Sc₄Hf₄Co₃IrCu₄ (P-43m) by BEEF-vdW (remark: doubtful: it includes the strain energy of another functional's geometry) → mixing energy relative to ScHfIrCu and ScHfCoCu in the F-43m structure 1.494 meV per atom